Simulation summary

When NbCoGe (Pnma) is calculated with r2SCAN, the d$_{max}$ from Co to its first coordination shell is 2.981 angstrom. We ran r2SCAN on Hf3Mo2C2N3 (R3m) (at 5 GPa) and found that its V/N is 11.2 Å³/atom. We ran HSE06+D3 on C10H8N2 (P21/c) (at 4.5 GPa) and found that its electron effective mass is 3.42 m_0. We ran PET-OMat-S (machine-learned potential) on Fe$_{2}$Ni$_{7}$ (P$\bar{6}$2m) (remark: without LO-TO splitting) and found that its top zone-centre optical mode is 290 cm^-1. When ScSb2 (P4/nmm) (on the lattice of USb2) is calculated with HSE06, the density of states within about 0.4 eV of the Fermi energy is 0.592 states/eV per atom. When Ni5Si2 (C2/c) is calculated with MACE-MPA-0 (machine-learned potential), the G$_{VRH}$ is 32.06 GPa, the VRH Young's modulus is 91.00 GPa, the Voigt-Reuss-Hill Poisson ratio ν$_{VRH}$ is 0.419, the polycrystalline longitudinal sound velocity is 5.554 km s⁻¹, the speed of sound (shear waves, polycrystal) is 2.072 km s⁻¹ and the Θ$_{D}$ (elastic) is 313.8 K. When Ba$_{4}$AgP (P2/m) is calculated with PET-OMat-S (machine-learned potential), the bulk modulus is 11 GPa. When CuFeBi (P4/nmm) (+0.8% uniaxial strain along [001]) is calculated with PBEsol (remark: doubtful), the spin-orbit-induced magnetic anisotropy energy (positive for an easy axis) is -0.199 meV/atom and the K$_{u}$ is -1.892 MJ/m³. We ran r2SCAN on ordered Mg$_{0.25}$Cd$_{0.75}$S$_{0.5}$Se$_{0.5}$ (R3m) and found that its V/N is 21.0 Å³/atom. When LiLaTe$_{2}$ (R$\bar{3}$m) is calculated with AM05 (remark: without LO-TO splitting), the top zone-centre optical mode is 210 cm^-1. We ran LDA on SnAt$_{2}$ (R$\bar{3}$m) and found that its formation enthalpy is -0.54 eV per atom. When YTa$_{7}$O$_{19}$ (yttrium heptatantalate) (P$\bar{6}$c2) (+1% biaxial strain parallel to (0001)) is calculated with PBEsol, the computed VBM–CBM gap is 3.29 eV.